First-principles data

## monoclinic HfO₂, carbon-indium pair (C_O–In_Hf), in its lowest form at each charge
DFT (r2SCAN) results
remark: the pair may not be bound; its two charges lie on unlike sites or axes; not checked against measurements
transition level above valence band (0/-3): 2.49 eV
pressure coefficient of the transition level's height above the valence band (0/-3): 19 meV/GPa
pressure coefficient of the transition level's depth below the conduction band (0/-3): -14 meV/GPa

## HfZrO₄ (space group Pc), silicon-vacancy pair (Si_Hf–v_O), on the O site with 2 Hf + 1 Zr neighbours at a mean 2.11 Å, net spin 1 μB at charge +1 and 0 μB at charge 0, in a metastable form at charge +1
hybrid DFT (HSE06) results
remark: it has rearranged away from the named sites; one charge is never the lowest (negative U)
transition level above valence band (+1/0): 2.72 eV
transition level below conduction band (+1/0): 2.89 eV

## corundum (Al₂O₃), carbon-zinc pair (C_Al–Zn_Al), in its lowest form at each charge
hybrid DFT (HSE06) results
remark: not checked against measurements
transition level above valence band (0/-1): 5.18 eV
pressure coefficient of the transition level's height above the valence band (0/-1): -8 meV/GPa
pressure coefficient of the transition level's depth below the conduction band (0/-1): 59 meV/GPa

## C (space group Fd-3m), interstitial carbon, net spin 1 μB at charge +1 and 0 μB at charge 0
HISS results
remark: the spin is unsure; may be a broken-symmetry spin state; this method missed its lab check
transition level above valence band (+1/0): 1.25 eV
transition level below conduction band (+1/0): 4.77 eV

## 4H-SiC, boron-magnesium pair (B_C–Mg_Si), on the quasi-cubic site of C and the quasi-cubic site of Si, net spin 1 μB at charge +2 and 2 μB at charge +1
DD-r2SCAN results
remark: it has rearranged away from the named sites; one charge is never the lowest (negative U); the same atoms are lower as another defect
transition level above valence band (+2/+1): 1.61 eV
transition level below conduction band (+2/+1): 1.90 eV

## AlN, germanium-hafnium pair (Ge_Al–Hf_Al), in its lowest form at each charge
DFT (r2SCAN) results
remark: not checked against measurements
transition level above valence band (-1/-2): 4.77 eV
pressure coefficient of the transition level's height above the valence band (-1/-2): 14 meV/GPa
pressure coefficient of the transition level's depth below the conduction band (-1/-2): 28 meV/GPa

## Ga interstitial in a-Ta₂O₅, mean over cells' lowest sites
PBEsol on r2SCAN geometries results
remark: not checked against measurements; a learned potential made the glass; a charge between them is left out, as it didn't stay on the guest
transition level above valence band (+3/+1): 2.47 eV

## α-quartz SiO₂ (space group P3₂21), fluorine-hafnium pair (F_O–Hf_Si), net spin 1 μB at charge 0 and 0 μB at charge -1, in a metastable form at charge -1
HISS results
remark: it has rearranged away from the named sites; one charge is never the lowest (negative U); this method missed its lab check
transition level above valence band (0/-1): 5.34 eV
transition level below conduction band (0/-1): 3.64 eV

## Si, platinum-carbon pair (Pt_Si–Cᵢ), net spin 1 μB at charge +1 and 0 μB at charge 0, in a metastable form at charge +1
hybrid DFT (HSE06) results
remark: the same atoms are lower as another defect; the spin is unsure
transition level above valence band (+1/0): 0.12 eV
transition level below conduction band (+1/0): 1.02 eV

## MgZnSe₂ (space group P-4m2), hydrogen at an interstitial site, an ordered alloy
G0W0@r2SCAN + r2SCAN+rVV10 relaxation energies results
remark: a lower state may be missing; the host's gap may be too narrow; not converged with the cell's size; not checked against measurements
transition level above valence band (+1/-1): 2.06 eV

## zinc-blende BAs, tellurium incorporated on the arsenic sublattice
DD-RSH-CAM + a hydrogenic model with r2SCAN's band mass results
remark: this method missed its lab check
transition level above valence band (+1/0): 1.75 eV
transition level below conduction band (+1/0): 0.05 eV

## BiSbTe₃ (space group P2/m), cobalt incorporated on the antimony sublattice, an ordered alloy
r2SCAN+rVV10 with HSE06 band edges results
remark: an unsure finite-size correction; spin-orbit coupling matters here, and is left out; less sure for a partly filled d or f shell; a charge may not be stable; this method missed its lab check
transition level above valence band (-1/-2): 0.42 eV
transition level below conduction band (-1/-2): 0.19 eV